At the r2SCAN+rVV10 level, initially clean β-Si₃N₄(10-10) with 4.5 Cl/nm² adsorbed (lateral cell area of 1.32 nm²) (remark: a rebuilt layer, which a real surface needn't reach) shows a shift of the vacuum level from the unmodified surface (against the potential deep in the slab) of 0.17 eV.